DFT results

wurtzite Ga0.75Sc0.25N with 12.5% Gd on the cation sublattice (relaxed lattice parameters and positions (zero stress), one Ga30Sc12Gd6N48 SQS, no configurational averaging) was studied in r2SCAN+rVV10 (remark: this method missed its lab check), where its optical permittivity perpendicular to c equals 5.98 and its optical permittivity along c equals 6.15. wurtzite GaN with Sc on 8.33% of the cation sites ((0001) film at +2% biaxial strain, one quasi-random Ga44Sc4N48 cell, single domain) was studied in LDA (remark: not checked against measurements), where its piezoelectric constant e33 equals 1.38 C/m², its piezoelectric constant e31 equals -0.33 C/m², its piezoelectric constant e15 equals -0.21 C/m² and its piezoelectric constant e31,f of a clamped film equals -0.77 C/m². Within a collision-limit estimate on r2SCAN-D4//PBE0-D3(BJ), the gas-phase reaction W(NtBu)2(NEtMe)2 → W(NtBu)2(NEtMe) + NEtMe (remark: not checked against measurements) is found to have a log10 of an upper bound on the high-pressure rate constant in s⁻¹ (200 °C) of -16.0, a log10 of an upper bound on the high-pressure rate constant in s⁻¹ (300 °C) of -9.5 and a log10 of an upper bound on the high-pressure rate constant in s⁻¹ (400 °C) of -5.0. The reaction [C6H5S]* + HfCl4 → Cl* + [C6H5S]HfCl3 at a full inhibitor layer of benzenethiol (bound by PhSH + OH* → C6H5S* + H2O; 4.2 per nm²), less one molecule per cell, on a-HfO2 with a surface OH coverage of 6.7 per nm² (1.19 nm² surface unit cell) was studied in rev-vdW-DF2//r2SCAN+rVV10 (remark: not checked against measurements; from a constrained structure, not a true saddle; one patch of a glass that a learned potential made; the products lie above the transition state), where its transition-state energy (relative to the separated reactants) equals -0.59 eV. Mo(CO)6 adsorbed on a full inhibitor layer of pivalic acid (bound by tBuCOOH + OH* → C5H9O2* + H2O; 2.8 per nm²), less one molecule per cell, on a-SiO2 with a surface OH coverage of 4.1 per nm² (1.45 nm² surface unit cell) was studied in HSE06-D3(BJ)//r2SCAN+rVV10 (remark: not checked against measurements; one patch of a glass that a learned potential made; the slab has a lower form), where its molecular adsorption energy (negative if bound) equals -0.74 eV. Within HSE06, a Si vacancy near the interface of SiO2 on Si(001) under 1.5% biaxial compression (2.1 Å into the Si from interface 1, at a site bonded to 4 Si) (remark: one site in one model) is found to have a net spin moment (charge state -2) of 0.00 μB and a shortest distance across the vacancy, Si-Si (charge state -2) of 2.52 Å. The reaction [I]* + Hf(NMe2)4 → NMe2* + [I]Hf(NMe2)3 (Hf(NMe2)4 = tetrakis(dimethylamido)hafnium) at a full inhibitor layer of iodoethane (bound by EtI → C2H4* + I* + ½ H2; 2.7 per nm²) on bare W(110) surface (1.48 nm² surface unit cell) was studied in r2SCAN+rVV10 (remark: an unconfirmed saddle), where its Bader charge of the reacting W atom at the transition state equals 0.24 e, its Bader charge of the reacting I atom at the transition state equals -0.47 e, its Bader charge of the reacting Hf atom at the transition state equals 2.37 e and its Bader charge of the reacting N atom at the transition state equals -1.16 e. Within r2SCAN+rVV10, isolated Ti atom on free-standing monolayer 1H-MoS2 containing a tilt grain boundary of misorientation angle 21.8° made of 5- and 7-membered rings with S-S homoelemental bonds (at its landing site) (remark: this method missed its lab check) is found to have a distance from the sheet's mid-plane of 0.00 Å. The etch reaction Rh(s) + 2 Hhfac(g) → Rh(hfac)2(g) + H2(g) of Rh(s) [Fm-3m] was studied in rev-vdW-DF2//r2SCAN+rVV10 (remark: only r2SCAN+rVV10 has a lab check's verdict), where its overall reaction energy per atom removed equals 1.81 eV. A vacant Si site (Va_Si) in 3C-SiC [F-43m] (spin magnetic moments of 1 and 0 μB in charge states +1 and 0, respectively) was studied in HISS (remark: the same atoms are lower as another defect; may be a broken-symmetry spin state; the spin is unsure; this method missed its lab check), where its transition level above valence band (+1/0) equals 0.09 eV and its transition level below conduction band (+1/0) equals 2.66 eV. Within r2SCAN with HSE06 band edges, Pt on Al's site in wurtzite AlN [P63mc] (remark: a charge may not be stable) is found to have a highest stable charge of 3 e. Within RPBE//rev-vdW-DF2, Pt(CO) adsorbate on PtSi(011) with Si termination, indexed with axes b < a < c (remark: the same calculation in rev-vdW-DF2 missed its lab check) is found to have a formation energy (against Pt(s), CH4(g), H2O(g) and H2(g)) of 1.07 eV.